First-principles data

Q: What does DFT (r2SCAN) give for CaBi2TiO6 (R3) (at 6 GPa)?
A: The calculated band gap is 3.24 eV.